DFT results

* reaction Ti(CH3CH(CH3)O)4(g) + 2 SiH2Cl2(g) → TiSi2(s) + 4 CH3C(CH3)O(g) + 2 H2(g) + 4 HCl(g): optB88-vdW//rev-vdW-DF2 (remark: this method missed its lab check, putting depositions too far uphill) reaction energy from total electronic energies 9.04 eV, reaction free energy at 200 °C with each gas at 1 bar 3.43 eV, reaction free energy at 300 °C with each gas at 1 bar 2.42 eV, reaction free energy at 400 °C with each gas at 1 bar 1.41 eV
* the aqueous cleavage of the Ge-O bond of GeH2(GeH3)-OH (a cluster model of germanium) by H2O2 (keeping its O-O bond), 3 further explicit waters, etchant at 1 mol/L, associative path: PBE0-D3(BJ)/SMD//B3LYP-D4 (remark: this method missed its lab check; the change with temperature is unreliable) log10 of the pseudo-first-order Eyring rate constant per bond in s⁻¹ at 80 °C and 1 mol/L etchant -2.3
* La/Gd co-doped o-HfO₂ (nonpolar Pbcn, 3.12 cation% La, 3.12 cation% Gd, 1.56% of O sites vacant for charge compensation), fully relaxed, single Hf₃₀LaGdO₆₃ SQS: DFT (PBEsol) (remark: not checked against measurements) smallest pseudocubic lattice constant 4.957 Å, second-longest pseudocubic lattice parameter 5.210 Å, longest pseudocubic axis 5.670 Å
* 4H-SiC in P63mc, Si on C's site, on the quasi-cubic site of C, net spin 1 μB at charge +1 and 0 μB at charge 0: HSE06 + one-dimensional multiphonon theory (remark: near or past the s-wave limit, so it only shows fast capture; such values missed their lab check badly, and real capture can be far faster) hole capture cross section by direct multiphonon emission at room temperature for the defect in charge state 0 3.8e-14 cm², hole capture cross section by direct multiphonon emission at 150 K for the defect in charge state 0 5.6e-14 cm², hole capture cross section by direct multiphonon emission at 450 K for the defect in charge state 0 3e-14 cm², hole capture coefficient Cp at room temperature by direct multiphonon capture, initial charge state 0 3.5e-07 cm³/s, local Arrhenius activation energy of the cross-section for capturing a hole at charge 0, near 300 K -0.02 eV
* an isolated pair of neutral Fe and Y atoms, lowest electronic state found, relative to the separate atoms: scalar-relativistic MP2 (remark: not checked against measurements; less sure, as one determinant describes the pair poorly; far from CCSD(T), as second order isn't enough) interaction energy at a separation of 1.4 Å 5.493 eV, interaction energy at a separation of 1.5 Å 1.372 eV, interaction energy at a separation of 1.8 Å -2.135 eV
* clean w-ZnO(10-10), reaction Zn* + CH3COOH(g) → Zn(CH3COO)* + H* (on O) at a top Zn atom (originally bonded to 3 O), lateral cell area of 1.34 nm²: ωB97M-V//r2SCAN+rVV10 (remark: not checked against measurements) reaction energy of the ligand uptake step -2.41 eV
* amorphous form of InGaZnO₄, Ga atom (bonded to 4 O at 1.79 to 1.89 Å), quenched sample no. 1, free of defects: LAK on r2SCAN geometries (remark: such values missed their lab check; a learned potential made the glass) ⁷¹Ga quadrupole coupling C_Q (eQV_zz/h) 16.3 MHz
* wurtzite AlN with La on 16.7% of the cation sites, (0001) film at 0% biaxial strain, one quasi-random Al40La8N48 cell: DFT (r2SCAN) (remark: not checked against measurements) static dielectric constant perpendicular to c at fixed strain 11.23, κ33 (static, fixed strain) 13.20
* bare Ru(0001) surface, tricarbonyl(1,3-cyclohexadiene)ruthenium adsorbed on a full inhibitor layer of (dimethylamino)trimethylsilane (bound by SiMe3(NMe2) → SiC5H14N* + ½ H2; 1.9 per nm²), less one molecule per cell,, lateral cell area: 1.57 nm²: r2SCAN+rVV10 (remark: the inhibitors move aside, over an unknown barrier) d_min(C_molecule–Ru_surface) 1.92 Å, vertical position of the precursor's Ru atom relative to the topmost non-hydrogen atom of the unperturbed layer, positive above -2.2 Å, net Bader charge on the adsorbed molecule -1.50 e
* OH-terminated amorphous SiO₂ (4.1 OH nm⁻²), MoO2Cl2 adsorbed on a full inhibitor layer of 2,2,6,6-tetramethyl-3,5-heptanedione (enol) (bound by Hthd + OH* → C11H19O2* + H2O; 1.4 per nm²), less one molecule per cell,, in-plane cell area 1.45 nm², pressure of the gas 10 Pa: transition-state theory on optB88-vdW//r2SCAN+rVV10 (remark: not checked against measurements; one patch of a glass that a learned potential made; the slab has a lower form; with estimated vibrations) log10 of the equilibrium fractional coverage by the intact molecule at 400 °C, ignoring reactions -6.5
* P42/nmc tetragonal Hf₀.₅Zr₀.₅O₂:(Nb,N), Nb on 6.25% of cation sites, N on 3.12% of anion sites, fully relaxed, single Hf₁₅Zr₁₅Nb₂O₆₂N₂ SQS: r2SCAN+rVV10 (remark: this method missed its lab check; functionals disagree widely) εr^S (static, mean) 59.2, minimum principal value of the static relative permittivity tensor at fixed strain 18.3, second-largest principal static permittivity at constant strain 70.0, largest principal static dielectric constant at fixed strain 89.4
* TiCl₄ on AlN(0001) terminated by a 3:1 mix of OH and H₂O on the top Al atoms, molecular adsorption, coverage 1.00 nm⁻²: HSE06-D3//r2SCAN+rVV10 (remark: not checked against measurements; the slab has an unscreened polarization field; the surface is metastable, as it has a lower form; a bond of the surface opens) adsorption energy (negative if bound) -0.64 eV
* amorphous multicomponent oxide with In, Ga and Zn cations in a mole ratio of 2:1:2, In atom (bonded to 5 O at 2.02 to 2.26 Å), quenched sample no. 4, free of defects: LAK on r2SCAN geometries (remark: such values missed their lab check, which had only other elements; a learned potential made the glass) ¹¹⁵In quadrupolar coupling constant C_Q 217 MHz
* SiH₂OC(CH₃)(CHC(CH₃)(O))* → SiHOC(CH₃)(CHC(CH₃)(O))* + H* on the Si-terminated IrSi(011) surface (b < a < c): r2SCAN+rVV10//rev-vdW-DF2 (remark: not checked against measurements) ΔrE for separately adsorbed species -0.33 eV
* SiO₂ on (001) silicon, Si atom (bonded to 4 O at 1.61 to 1.63 Å; 5.3 Å into the amorphous SiO2 from the interface) in a stack: HSE06 ΔSCF (remark: atoms' shifts narrowly missed their lab check; one small model of the interface; the frozen core made Si's shifts 12% too large in test molecules; includes this model's interface dipole) Si 2p core-electron binding energy shift (ΔCEBE), with the average inside the silicon set to zero 4.14 eV
* Mo(321) with adsorbed Mo(CO)₆: detailed balance with unit sticking on r2SCAN+rVV10//rev-vdW-DF2 (remark: the same calculation in rev-vdW-DF2 missed its lab check on binding energies; some starts fell apart, so it may be short-lived) lg(k_des/s⁻¹) at T = 200 °C -44.5, lg(k_des/s⁻¹) at T = 300 °C -33.2, lg(k_des/s⁻¹) at T = 400 °C -25.3